Compound & Case & Functional & Remark & Result \\
\hline
2-electron reduction of aqueous [Ge(OH)$_5$]⁻ to [Ge(OH)$_3$]⁻ with uptake of 2 H⁺ and loss of 2 H$_2$O & - & PBE0-D3(BJ)/SMD//B3LYP-D4 with 12 explicit outer waters & the method's mean absolute error on like measurements is 0.19 V & E° vs SHE -0.19 V \\
the reaction C2* → 2 C* on Al/Sc-terminated Al3Sc(111) precovered with 13.8 Al per nm² & 1.16 nm² cell & RPBE//rev-vdW-DF2 & - & intrinsic activation energy of the surface step, from the adsorbed reactant 0.33 eV; reverse barrier referenced to the products adsorbed separately 1.31 eV; ΔE$_{TS}$ relative to the clean surface (gas-phase reference for both) -0.47 eV \\